First-principles data

With HSE06 hybrid DFT, we obtain for substitutional Zn next to substitutional Ga in Si-I (charge 0, spin 1/2, about Cs symmetry, nucleus: Ga with 3 Si at 2.36 to 2.38 Å, part of the defect, 4.12 Å from the atom with the most spin) (remark: probably depends on the cell's size) a spin density integrated over the atom's Voronoi cell of 0.010 electrons, an integrated s spin density inside the atomic PAW sphere of -0.001 electrons, a site-projected net spin of p character (PAW sphere) of 0.013 electrons and a d contribution to the site's PAW-sphere spin magnetisation of 0.003 electrons.